Computed values

crystal  symmetry  system  method  result
Li<sub>3</sub>Au<sub>2</sub>I<sub>5</sub>  C222<sub>1</sub>, orthorhombic  gap: HSE06, wavelength: 589, thickness: 500  r2SCAN+rVV10 with independent particles and HSE06's gap  polarization anisotropy of the absorption onset 0.24 eV; absorption coefficient at 589 nm 0.00 per μm; maximum theoretical power conversion efficiency (PCE) of a solar absorber layer 500 nm thick 0.6 %; high-frequency dielectric constant ε<sub>∞</sub> in the independent-particle approximation 4.20; ν<sub>d</sub> 17.9
KOCN  Ima2  gap: HSE06, wavelength: 589, thickness: 500  r2SCAN with independent particles and HSE06's gap  polarization anisotropy of the absorption onset 1.00 eV; absorption coefficient at 589 nm 0.00 per μm; high-frequency dielectric constant ε<sub>∞</sub> in the independent-particle approximation 2.51; ν<sub>d</sub> 54.1
BaTeI  C2/m, monoclinic  gap: HSE06, wavelength: 589, thickness: 500  r2SCAN with independent particles and HSE06's gap  polarization anisotropy of the absorption onset 1.37 eV; absorption coefficient at 589 nm 47.15 per μm; maximum theoretical power conversion efficiency (PCE) of a solar absorber layer 500 nm thick 30.1 %; high-frequency dielectric constant ε<sub>∞</sub> in the independent-particle approximation 7.59
Tc<sub>4</sub>O<sub>11</sub>F<sub>6</sub>  P-1, triclinic  gap: G0W0, wavelength: 589, thickness: 500  r2SCAN+rVV10 with independent particles and G0W0's gap  polarization anisotropy of the absorption onset 0.19 eV; absorption coefficient at 589 nm 0.00 per μm; maximum theoretical power conversion efficiency (PCE) of a solar absorber layer 500 nm thick 0.4 %; high-frequency dielectric constant ε<sub>∞</sub> in the independent-particle approximation 4.83; ν<sub>d</sub> 15.9
Ba<sub>2</sub>MgMoN<sub>4</sub>  P3<sub>1</sub>21, trigonal  gap: HSE06, wavelength: 589, thickness: 500  PBEsol with independent particles and HSE06's gap  polarization anisotropy of the absorption onset 0.10 eV; absorption coefficient at 589 nm 0.00 per μm; high-frequency dielectric constant ε<sub>∞</sub> in the independent-particle approximation 5.82; ν<sub>d</sub> 14.6
LiZnO  R-3m, rhombohedral  -  r2SCAN with independent particles and HSE06's gap  polarization anisotropy of the absorption onset 0.01 eV
KSb3Te2  P-3m1  gap: HSE06, wavelength: 589, thickness: 30  r2SCAN with independent particles and HSE06's gap  polarization anisotropy of the absorption onset 0.29 eV; absorption coefficient at 589 nm 107.57 per μm; maximum theoretical power conversion efficiency (PCE) of a solar absorber layer 30 nm thick 14.2 %; high-frequency dielectric constant ε<sub>∞</sub> in the independent-particle approximation 39.48
LiGeSbTe<sub>3</sub>  Cc, monoclinic  gap: own, wavelength: 589, thickness: 500  r2SCAN+rVV10 with independent particles and r2SCAN+rVV10's gap  polarization anisotropy of the absorption onset 0.39 eV; absorption coefficient at 589 nm 74.04 per μm; maximum theoretical power conversion efficiency (PCE) of a solar absorber layer 500 nm thick 15.9 %; high-frequency dielectric constant ε<sub>∞</sub> in the independent-particle approximation 30.32
LiScO<sub>2</sub> (lithium scandium oxide)  I4<sub>1</sub>/amd, tetragonal  gap: HSE06, wavelength: 589, thickness: 500  r2SCAN+rVV10 with independent particles and HSE06's gap  polarization anisotropy of the absorption onset 0.14 eV; absorption coefficient at 589 nm 0.00 per μm; high-frequency dielectric constant ε<sub>∞</sub> in the independent-particle approximation 3.65; ν<sub>d</sub> 43.1
InSnF<sub>3</sub>  P4mm, tetragonal  gap: HSE06, wavelength: 589, thickness: 500  r2SCAN with independent particles and HSE06's gap  polarization anisotropy of the absorption onset 0.06 eV; absorption coefficient at 589 nm 0.00 per μm; maximum theoretical power conversion efficiency (PCE) of a solar absorber layer 500 nm thick 0.0 %; high-frequency dielectric constant ε<sub>∞</sub> in the independent-particle approximation 3.51; ν<sub>d</sub> 15.6
CaLa<sub>2</sub>GeCl<sub>4</sub>  R-3m, rhombohedral  -  an independent-particle absorption spectrum (r2SCAN+rVV10, shifted to G0W0's gap)  polarization anisotropy of the absorption onset 0.50 eV; maximum theoretical power conversion efficiency (PCE) of a solar absorber layer 500 nm thick 20.2 %; absorption coefficient at 1064 nm 15.51 per μm; Δn at 1064 nm 0.095; n at 1064 nm 2.53; theoretical absorption onset relative to the band gap 0.17 eV
AgPO<sub>3</sub> (silver(I) metaphosphate)  P2<sub>1</sub>2<sub>1</sub>2<sub>1</sub>, orthorhombic  gap: HSE06, wavelength: 1550, thickness: 500  r2SCAN+rVV10 with independent particles and HSE06's gap  polarization anisotropy of the absorption onset 0.12 eV; absorption coefficient at 1550 nm 0.00 per μm; high-frequency dielectric constant ε<sub>∞</sub> in the independent-particle approximation 3.09; ν<sub>d</sub> 51.3
KAg2As  P4/nmm  gap: own, wavelength: 589, thickness: 500  r2SCAN with independent particles and r2SCAN's gap  polarization anisotropy of the absorption onset 1.08 eV; absorption coefficient at 589 nm 18.13 per μm; maximum theoretical power conversion efficiency (PCE) of a solar absorber layer 500 nm thick 30.6 %; high-frequency dielectric constant ε<sub>∞</sub> in the independent-particle approximation 9.04
RbInSi2S6  I4/mcm  gap: HSE06, wavelength: 589, thickness: 500  r2SCAN+rVV10 with independent particles and HSE06's gap  polarization anisotropy of the absorption onset 0.14 eV; absorption coefficient at 589 nm 0.00 per μm; maximum theoretical power conversion efficiency (PCE) of a solar absorber layer 500 nm thick 0.0 %; high-frequency dielectric constant ε<sub>∞</sub> in the independent-particle approximation 4.05; ν<sub>d</sub> 23.4
SrAsBr  P21/m  gap: HSE06, wavelength: 589, thickness: 500  r2SCAN+rVV10 with independent particles and HSE06's gap  polarization anisotropy of the absorption onset 1.12 eV; absorption coefficient at 589 nm 0.59 per μm; maximum theoretical power conversion efficiency (PCE) of a solar absorber layer 500 nm thick 7.7 %; high-frequency dielectric constant ε<sub>∞</sub> in the independent-particle approximation 6.92
RbTaB6O12  R-3c  gap: HSE06, wavelength: 173, thickness: 500  r2SCAN+rVV10 with independent particles and HSE06's gap  polarization anisotropy of the absorption onset 0.05 eV; absorption coefficient at 173 nm 71.16 per μm; high-frequency dielectric constant ε<sub>∞</sub> in the independent-particle approximation 2.83; ν<sub>d</sub> 51.1